Computed values

Bi12RhTa2ReO28 (P1); HSE06 hybrid DFT; theoretical band gap: 1.88 eV
Tc2Pt7 (C2/m); r2SCAN meta-GGA; theoretical band gap: 0.00 eV
CaBiO2Cl (Cmcm); HSE06 hybrid DFT; theoretical band gap: 4.55 eV
aluminum antimonide (P4_2/mnm); HSE06 with spin-orbit coupling; theoretical band gap: 1.13 eV [lab value: AlSb (zincblende, F-43m): band gap = 1.62 eV]
tetravanadium heptoxide (P-1); HSE06 hybrid DFT; theoretical band gap: 2.13 eV [lab value: band gap = 0.15 eV]
CsAl7Sb4As2Te2 (I-4m2); HSE06 hybrid DFT; theoretical band gap: 1.57 eV
Ba20OTe19 (P-1); HSE06 hybrid DFT; theoretical band gap: 2.34 eV
Ag8CuMg15Ga7TiS32 (P1); r2SCANh; theoretical band gap: 1.95 eV
ThRh2As (Pnma); HSE06 hybrid DFT; theoretical band gap: 0.00 eV
LiAgHgSnS4 (I-4); r2SCAN meta-GGA; theoretical band gap: 1.23 eV
LuIn3O6 (Ia-3); HSE06 hybrid DFT; theoretical band gap: 3.19 eV
Ba3AuI5 (P-6m2); r2SCAN+rVV10; theoretical band gap: 2.51 eV
CuTcO4 (I4_1/a); HSE06 hybrid DFT; theoretical band gap: 0.88 eV
Ce3ThO8 (Pm-3m); HSE06 hybrid DFT; theoretical band gap: 3.30 eV
Ni3GaAlSi4 (Imm2); r2SCAN meta-GGA; theoretical band gap: 0.00 eV
Pt12In12Ge16H (P4/mmm), nonmagnetic calculation; r2SCAN meta-GGA; theoretical band gap: 0.00 eV
Mg4Zn2Ni3O9 (Fm-3m); HSE06 hybrid DFT; theoretical band gap: 4.41 eV
CsBe4As3 (P4/mmm); r2SCAN+rVV10; theoretical band gap: 0.85 eV
PtSn2O6 (P4_2/mnm); HSE06 hybrid DFT; theoretical band gap: 3.10 eV
KTh2O2 (I4/mmm); HSE06 hybrid DFT; theoretical band gap: 0.00 eV
tungsten trioxide (R3c); DD-r2SCANH with spin-orbit coupling; theoretical band gap: 3.89 eV [lab value: WO3 (phase not stated): band gap = 2.8 eV (indirect, approximate)]
NiAl3Si2O10 (Pnn2); HSE06 hybrid DFT; theoretical band gap: 2.90 eV
BaZnAs2 (Pnma); HSE06 hybrid DFT; theoretical band gap: 0.00 eV
Li5Y5Al4Si2P4N20 (I-4); r2SCAN meta-GGA; theoretical band gap: 4.11 eV